First-principles data

According to GGA-PBEsol, BaIn2Te4 (P4/nbm) has a volume of 36.2 A^3/atom.
At the PET-MAD-S 1.6 (machine-learned potential) level, Ga2AlSb3 (P63mc) shows a volume of 29.1 A^3/atom.
According to r2SCAN+SOC, Ti2Pd2In (P4/mbm) has a volume of 16.9 A^3/atom.
According to GGA-PBEsol, Zr4GeC2S (P-6m2) has a volume of 15.6 A^3/atom.
According to HSE, CsKMg2Sb2 (P4mm) has a volume of 35.1 A^3/atom.
According to PET-MAD-S 1.6 (machine-learned potential), BaRa3Te4 (Pm-3m) has a volume of 47.0 A^3/atom.
At the MACE-MPA-0 (machine-learned potential) level, CsRbIn2O2 (P1) shows a volume of 28.8 A^3/atom.
According to GGA-PBEsol, ordered GaP0.5As0.5 (Pmc21) has a volume of 21.3 A^3/atom.
At the HSE level, PdPtOCl2 (C2/c) shows a volume of 20.6 A^3/atom.
At the r²SCAN level, TlHfS2F (P21/m) shows a volume of 23.7 A^3/atom.
At the MACE-MPA-0 (machine-learned potential) level, WCoNi2Si5 (P3m1) shows a volume of 13.6 A^3/atom.
At the HSE level, Ba2Sr3SnS6 (C2) shows a volume of 29.0 A^3/atom.
At the MACE-MPA-0 (machine-learned potential) level, Y3ScAl2N6 (C2/m) shows a volume of 12.7 A^3/atom.
According to r²SCAN, CuInSbS4 (Imma) has a volume of 21.3 A^3/atom.
According to GGA-PBEsol, Ga3NP2 (Imm2) has a volume of 16.8 A^3/atom.
According to r2SCAN+SOC, Ca2Pd2Bi (C2/c) has a volume of 23.3 A^3/atom.
At the GGA-PBEsol level, Mg2Cd2Hg4Te3Se5 (I4mm) shows a volume of 24.1 A^3/atom.
At the GGA-PBEsol level, NbVW2Ti4C8 (C2/m) shows a volume of 10.0 A^3/atom.
At the HSE level, Y2ScIrGa3SnGe (Pm) shows a volume of 19.9 A^3/atom.
According to EAM (force field), NiAu6Cu5 (Immm) has a volume of 14.3 A^3/atom.
At the r²SCAN level, Li2ZrCoCu2Al3 (Amm2) shows a volume of 14.5 A^3/atom.
According to PET-OMat-S+D3(BJ) (machine-learned potential), BeZn3Se4 (I-42m) has a volume of 21.0 A^3/atom.
According to HSE, FrGaSSe (P-1) has a volume of 35.1 A^3/atom.
At the r²SCAN level, Ga4Sb3As (Amm2) shows a volume of 28.8 A^3/atom.
According to MACE-MPA-0 (machine-learned potential), MgPtPd4 (Cmmm) has a volume of 15.6 A^3/atom.
At the MACE-MPA-0 (machine-learned potential) level, W2Si (Fddd) shows a volume of 14.4 A^3/atom.
At the LDA level, Sn2ZrTiO6 (I4mm) shows a volume of 13.0 A^3/atom.
According to r²SCAN, Zr2NbTi3Ge2Si (Amm2) has a volume of 17.3 A^3/atom.
At the MS0 level, Ag4AlGa (Pm) (remark: doubtful: the cell isn't fully relaxed) shows a volume of 16.2 A^3/atom.
According to GGA-PBEsol, Ag2Al2STe3 (P1) has a volume of 27.3 A^3/atom.
At the r²SCAN level, AgCu2 (P3112) shows a volume of 13.4 A^3/atom.
According to GGA-PBEsol, Hf6FeSn2 (P-62m) has a volume of 20.1 A^3/atom.